Computed values

compound	symmetry	system	functional	remark	result
NiAs-type ScTe	P63/mmc	+3% biaxial strain in the (0001) plane, other dimensions held	AM05	doubtful	mean Fermi velocity 3.275 10⁵ m/s
K₂NaCl₃	P-3m1	under biaxial strain of -0.75% in the (0001) plane	HSE06@PBE	-	theoretical band gap 6.5 eV